{"formula": "methyl-functionalized amorphous SiO2 (model of SiOCH) with 2.8 Si-CH3/nm² and 1.4 OH/nm²", "case": "pentakis(dimethylamido)tantalum adsorbed on a full inhibitor layer of (dimethylamino)trimethylsilane (bound by SiMe3(NMe2) + H* → SiC3H9* + C2H7N; 0.7 per nm²), surface cell area 1.45 nm²", "xc": "transition-state theory on rev-vdW-DF2//r2SCAN+rVV10", "remark": "not checked against measurements; one patch of a glass that a learned potential made; the slab may have a lower form; with estimated vibrations", "decadic logarithm of the molecular desorption rate constant in s⁻¹ at 150 °C": 12.7}